First-principles data

Task: estimate the PET-MAD-S 1.6 (machine-learned potential) result for Ba incorporated on the Nb sublattice in rocksalt NbC [Fm-3m] (substituted fraction x = 1/16).
Answer: substitution energy 8.0 eV

Q: What does vdW-DF-cx give for the (110) surface plane of tetragonal Ag5Al4 [I4/mmm] (film 12.3 angstroms in thickness) (remark: doubtful)?
A: The density of states within about 0.2 eV of the Fermi level is 0.307 states/eV per atom.